When Co2Ge2K in I4/mmm, no. 139 (double counting: fixed, bands: r2scan, kelvin: 600, wavelength: 5000) is calculated with r²SCAN+DMFT at 600 K with a fixed double counting, the paramagnet's gap in DMFT's optics is 0.0 eV, the reflectance at 5000 nm by DMFT is 88 %, the absorption coefficient at 5000 nm by DMFT is 24.9 per μm, the weight of the conductivity under 0.5 eV by DMFT, as a share of the bands' is 87 %, the solar absorptance of a flat surface by DMFT is 52 % and the daylight transmittance of a metal's 10 nm film by DMFT is 32 %.
When L12 Fe3Pd (double counting: fixed, bands: r2scan, kelvin: 600, wavelength: 5000) is calculated with r²SCAN+DMFT at 600 K with a fixed double counting, the paramagnet's gap in DMFT's optics is 0.0 eV, the reflectance at 5000 nm by DMFT is 87 %, the absorption coefficient at 5000 nm by DMFT is 34.9 per μm, the weight of the conductivity under 0.5 eV by DMFT, as a share of the bands' is 52 %, the solar absorptance of a flat surface by DMFT is 30 % and the daylight transmittance of a metal's 10 nm film by DMFT is 21 %.